Al2GaN4Y (Cmmm, No. 65), using the ScAl2GaN4 cell parameters by HSE06 -> CBM effective mass 0.41 m0
Au2In2S3Te (C2) by LDA -> CBM effective mass 0.29 m0